With r²SCAN, we obtain for BaCaMg in Imma a plasma frequency ωp of 2.55 eV, a root mean square (RMS) electron velocity on the Fermi surface of 3.26 ×10⁵ m/s, a ρ0 × λ of 26.9 ×10⁻¹⁶ Ω m², an ωp,min of 2.13 eV, a Drude plasma energy (maximum over directions) of 3.00 eV and a ρλ product along the best axis of 21.6 ×10⁻¹⁶ Ω m².
Calculations on Ca8RhPt2 in Cm with r²SCAN yield a plasma frequency ωp of 2.07 eV, a root mean square (RMS) electron velocity on the Fermi surface of 3.33 ×10⁵ m/s, a ρ0 × λ of 40.5 ×10⁻¹⁶ Ω m², an ωp,min of 1.84 eV, a Drude plasma energy (maximum over directions) of 2.37 eV and a ρλ product along the best axis of 30.6 ×10⁻¹⁶ Ω m².
With r²SCAN, we obtain for PdCuAu14 in P4/mmm a plasma frequency ωp of 7.20 eV, a root mean square (RMS) electron velocity on the Fermi surface of 11.1 ×10⁵ m/s, a ρ0 × λ of 11.2 ×10⁻¹⁶ Ω m², an ωp,min of 7.19 eV, a Drude plasma energy (maximum over directions) of 7.23 eV and a ρλ product along the best axis of 11.0 ×10⁻¹⁶ Ω m².
With r²SCAN, we obtain for Y2CoIr4P3 in P-4m2 a plasma frequency ωp of 2.45 eV, a root mean square (RMS) electron velocity on the Fermi surface of 3.14 ×10⁵ m/s, a ρ0 × λ of 29.8 ×10⁻¹⁶ Ω m², an ωp,min of 0.61 eV, a Drude plasma energy (maximum over directions) of 2.97 eV and a ρλ product along the best axis of 20.4 ×10⁻¹⁶ Ω m².
Calculations on Fe2Ni3Pt2 in C2/m with r²SCAN yield a plasma frequency ωp of 5.06 eV, a root mean square (RMS) electron velocity on the Fermi surface of 3.70 ×10⁵ m/s, a ρ0 × λ of 10.1 ×10⁻¹⁶ Ω m², an ωp,min of 4.60 eV, a Drude plasma energy (maximum over directions) of 5.56 eV and a ρλ product along the best axis of 8.26 ×10⁻¹⁶ Ω m².
Calculations on Pt5TlP in P4/mmm with r²SCAN yield a plasma frequency ωp of 3.52 eV, a root mean square (RMS) electron velocity on the Fermi surface of 6.21 ×10⁵ m/s, a ρ0 × λ of 26.6 ×10⁻¹⁶ Ω m², an ωp,min of 3.28 eV, a Drude plasma energy (maximum over directions) of 3.94 eV and a ρλ product along the best axis of 20.9 ×10⁻¹⁶ Ω m².
Calculations on DyCd2 in P6/mmm with r²SCAN yield a plasma frequency ωp of 5.44 eV, a root mean square (RMS) electron velocity on the Fermi surface of 6.53 ×10⁵ m/s, a ρ0 × λ of 11.6 ×10⁻¹⁶ Ω m², an ωp,min of 4.83 eV, a Drude plasma energy (maximum over directions) of 6.49 eV and a ρλ product along the best axis of 7.89 ×10⁻¹⁶ Ω m².
Calculations on Y3Ga12Al in P4/mmm with r²SCAN yield a plasma frequency ωp of 5.31 eV, a root mean square (RMS) electron velocity on the Fermi surface of 7.63 ×10⁵ m/s, a ρ0 × λ of 14.6 ×10⁻¹⁶ Ω m², an ωp,min of 4.20 eV, a Drude plasma energy (maximum over directions) of 5.79 eV and a ρλ product along the best axis of 13.0 ×10⁻¹⁶ Ω m².
With r²SCAN, we obtain for CaZn11Al in C2/m a plasma frequency ωp of 5.61 eV, a root mean square (RMS) electron velocity on the Fermi surface of 9.61 ×10⁵ m/s, a ρ0 × λ of 16.1 ×10⁻¹⁶ Ω m², an ωp,min of 4.80 eV, a Drude plasma energy (maximum over directions) of 6.83 eV and a ρλ product along the best axis of 11.7 ×10⁻¹⁶ Ω m².
Calculations on vanadium(IV) sulfide in C2/m with r²SCAN+rVV10 yield a plasma frequency ωp of 0.71 eV, a root mean square (RMS) electron velocity on the Fermi surface of 1.81 ×10⁵ m/s, a ρ0 × λ of 214 ×10⁻¹⁶ Ω m², an ωp,min of 0.34 eV, a Drude plasma energy (maximum over directions) of 0.87 eV and a ρλ product along the best axis of 145 ×10⁻¹⁶ Ω m².
With r²SCAN, we obtain for Remeika phase La3Co4Sn13 a plasma frequency ωp of 1.84 eV, a root mean square (RMS) electron velocity on the Fermi surface of 2.78 ×10⁵ m/s and a ρ0 × λ of 44.7 ×10⁻¹⁶ Ω m².
With r²SCAN+rVV10, we obtain for Rb3Ce3CrSe8 in R-3m a plasma frequency ωp of 0.12 eV, a root mean square (RMS) electron velocity on the Fermi surface of 0.11 ×10⁵ m/s, a ρ0 × λ of 540 ×10⁻¹⁶ Ω m², an ωp,min of 0.01 eV, a Drude plasma energy (maximum over directions) of 0.14 eV and a ρλ product along the best axis of 366 ×10⁻¹⁶ Ω m².
Calculations on IrPd3Pt12 in P4/mmm with r²SCAN yield a plasma frequency ωp of 4.85 eV, a root mean square (RMS) electron velocity on the Fermi surface of 2.76 ×10⁵ m/s, a ρ0 × λ of 6.64 ×10⁻¹⁶ Ω m², an ωp,min of 4.15 eV, a Drude plasma energy (maximum over directions) of 5.16 eV and a ρλ product along the best axis of 5.92 ×10⁻¹⁶ Ω m².
With r²SCAN, we obtain for CrCoB in Pnma a plasma frequency ωp of 1.54 eV, a root mean square (RMS) electron velocity on the Fermi surface of 1.35 ×10⁵ m/s, a ρ0 × λ of 30.8 ×10⁻¹⁶ Ω m², an ωp,min of 1.47 eV, a Drude plasma energy (maximum over directions) of 1.59 eV and a ρλ product along the best axis of 27.7 ×10⁻¹⁶ Ω m².
Calculations on La3YAl4 in P4/mmm with r²SCAN yield a plasma frequency ωp of 2.98 eV, a root mean square (RMS) electron velocity on the Fermi surface of 5.61 ×10⁵ m/s, a ρ0 × λ of 34.3 ×10⁻¹⁶ Ω m², an ωp,min of 2.35 eV, a Drude plasma energy (maximum over directions) of 3.26 eV and a ρλ product along the best axis of 28.9 ×10⁻¹⁶ Ω m².
With r²SCAN, we obtain for Ca2ScZn3 in Cmmm a plasma frequency ωp of 4.07 eV, a root mean square (RMS) electron velocity on the Fermi surface of 5.04 ×10⁵ m/s, a ρ0 × λ of 16.0 ×10⁻¹⁶ Ω m², an ωp,min of 3.31 eV, a Drude plasma energy (maximum over directions) of 4.48 eV and a ρλ product along the best axis of 14.1 ×10⁻¹⁶ Ω m².
Calculations on Pd2CuIn in P4/mmm with r²SCAN yield a plasma frequency ωp of 4.92 eV, a root mean square (RMS) electron velocity on the Fermi surface of 7.88 ×10⁵ m/s, a ρ0 × λ of 18.1 ×10⁻¹⁶ Ω m², an ωp,min of 4.30 eV, a Drude plasma energy (maximum over directions) of 5.96 eV and a ρλ product along the best axis of 13.1 ×10⁻¹⁶ Ω m².
Calculations on PuTa4O11 in P6_322 with r²SCAN+U yield a plasma frequency ωp of 0.81 eV, a root mean square (RMS) electron velocity on the Fermi surface of 1.14 ×10⁵ m/s, a ρ0 × λ of 96.9 ×10⁻¹⁶ Ω m², an ωp,min of 0.51 eV, a Drude plasma energy (maximum over directions) of 1.21 eV and a ρλ product along the best axis of 48.5 ×10⁻¹⁶ Ω m².
Calculations on Sr2Ni9Ge in Cmmm with r²SCAN yield a plasma frequency ωp of 2.98 eV, a root mean square (RMS) electron velocity on the Fermi surface of 2.63 ×10⁵ m/s, a ρ0 × λ of 16.4 ×10⁻¹⁶ Ω m², an ωp,min of 2.70 eV, a Drude plasma energy (maximum over directions) of 3.43 eV and a ρλ product along the best axis of 13.4 ×10⁻¹⁶ Ω m².
With r²SCAN, we obtain for CuNiSnS4 in Imma a plasma frequency ωp of 1.61 eV, a root mean square (RMS) electron velocity on the Fermi surface of 2.48 ×10⁵ m/s, a ρ0 × λ of 51.3 ×10⁻¹⁶ Ω m², an ωp,min of 1.46 eV, a Drude plasma energy (maximum over directions) of 1.80 eV and a ρλ product along the best axis of 39.5 ×10⁻¹⁶ Ω m².
Calculations on Hf3Ru3GeSi2 in P-62m with r²SCAN yield a plasma frequency ωp of 4.07 eV, a root mean square (RMS) electron velocity on the Fermi surface of 5.22 ×10⁵ m/s, a ρ0 × λ of 16.1 ×10⁻¹⁶ Ω m², an ωp,min of 2.18 eV, a Drude plasma energy (maximum over directions) of 6.33 eV and a ρλ product along the best axis of 7.13 ×10⁻¹⁶ Ω m².
With r²SCAN, we obtain for SrLaAg2 in Amm2 a plasma frequency ωp of 3.51 eV, a root mean square (RMS) electron velocity on the Fermi surface of 4.38 ×10⁵ m/s, a ρ0 × λ of 18.3 ×10⁻¹⁶ Ω m², an ωp,min of 2.75 eV, a Drude plasma energy (maximum over directions) of 4.15 eV and a ρλ product along the best axis of 12.8 ×10⁻¹⁶ Ω m².
With r²SCAN, we obtain for Sr3PtAu3 in C2/m a plasma frequency ωp of 3.35 eV, a root mean square (RMS) electron velocity on the Fermi surface of 5.56 ×10⁵ m/s, a ρ0 × λ of 26.2 ×10⁻¹⁶ Ω m², an ωp,min of 2.84 eV, a Drude plasma energy (maximum over directions) of 4.06 eV and a ρλ product along the best axis of 19.2 ×10⁻¹⁶ Ω m².
Calculations on Mn2Si in Immm with r²SCAN yield a plasma frequency ωp of 3.19 eV, a root mean square (RMS) electron velocity on the Fermi surface of 3.24 ×10⁵ m/s, a ρ0 × λ of 16.4 ×10⁻¹⁶ Ω m², an ωp,min of 2.89 eV, a Drude plasma energy (maximum over directions) of 3.35 eV and a ρλ product along the best axis of 14.3 ×10⁻¹⁶ Ω m².
With r²SCAN, we obtain for V6NiRu in Pm-3 a plasma frequency ωp of 3.24 eV, a root mean square (RMS) electron velocity on the Fermi surface of 2.83 ×10⁵ m/s and a ρ0 × λ of 14.1 ×10⁻¹⁶ Ω m².
Calculations on Hf5TaSi4 in P4/m with r²SCAN yield a plasma frequency ωp of 3.70 eV, a root mean square (RMS) electron velocity on the Fermi surface of 4.22 ×10⁵ m/s, a ρ0 × λ of 15.7 ×10⁻¹⁶ Ω m², an ωp,min of 3.67 eV, a Drude plasma energy (maximum over directions) of 3.77 eV and a ρλ product along the best axis of 15.2 ×10⁻¹⁶ Ω m².
Calculations on Sc3MnGa3 in C2/m with r²SCAN yield a plasma frequency ωp of 2.26 eV, a root mean square (RMS) electron velocity on the Fermi surface of 2.86 ×10⁵ m/s, a ρ0 × λ of 30.4 ×10⁻¹⁶ Ω m², an ωp,min of 1.44 eV, a Drude plasma energy (maximum over directions) of 2.95 eV and a ρλ product along the best axis of 19.1 ×10⁻¹⁶ Ω m².
With r²SCAN+rVV10, we obtain for C14H16AuS6 in P-1 a plasma frequency ωp of 1.01 eV, a root mean square (RMS) electron velocity on the Fermi surface of 2.76 ×10⁵ m/s, a ρ0 × λ of 132 ×10⁻¹⁶ Ω m², an ωp,min of 0.10 eV, a Drude plasma energy (maximum over directions) of 1.74 eV and a ρλ product along the best axis of 44.8 ×10⁻¹⁶ Ω m².
Calculations on HfNi7P2 in I4/mmm with r²SCAN yield a plasma frequency ωp of 3.53 eV, a root mean square (RMS) electron velocity on the Fermi surface of 3.81 ×10⁵ m/s, a ρ0 × λ of 15.9 ×10⁻¹⁶ Ω m², an ωp,min of 2.44 eV, a Drude plasma energy (maximum over directions) of 3.96 eV and a ρλ product along the best axis of 12.2 ×10⁻¹⁶ Ω m².
Calculations on Fe2AuAl in I4/mmm with r²SCAN yield a plasma frequency ωp of 5.63 eV, a root mean square (RMS) electron velocity on the Fermi surface of 6.73 ×10⁵ m/s, a ρ0 × λ of 11.6 ×10⁻¹⁶ Ω m², an ωp,min of 5.58 eV, a Drude plasma energy (maximum over directions) of 5.66 eV and a ρλ product along the best axis of 11.3 ×10⁻¹⁶ Ω m².
Calculations on Hf2IrIn in P4/mmm with r²SCAN yield a plasma frequency ωp of 3.45 eV, a root mean square (RMS) electron velocity on the Fermi surface of 3.90 ×10⁵ m/s, a ρ0 × λ of 17.3 ×10⁻¹⁶ Ω m², an ωp,min of 2.87 eV, a Drude plasma energy (maximum over directions) of 3.71 eV and a ρλ product along the best axis of 14.6 ×10⁻¹⁶ Ω m².
With r²SCAN, we obtain for La2PdPtAu in P2_1/m a plasma frequency ωp of 3.03 eV, a root mean square (RMS) electron velocity on the Fermi surface of 3.55 ×10⁵ m/s, a ρ0 × λ of 21.5 ×10⁻¹⁶ Ω m², an ωp,min of 2.42 eV, a Drude plasma energy (maximum over directions) of 3.45 eV and a ρλ product along the best axis of 17.0 ×10⁻¹⁶ Ω m².